Computed values

Within the study of doping limits (r²SCAN, against HSE06's band edges), delafossite LaCuO₂ (space group R3̄m) is found to have a n-type doping limit below the conduction-band bottom of 1.25 eV and a p-type doping limit above the valence-band top of 0.48 eV.
MgAlBO4 (space group Pnma) was studied in HSE06 with spin-orbit coupling where it matters, at 300 K, where its density-of-states mass of the electrons in HSE06 equals 0.47 mₑ.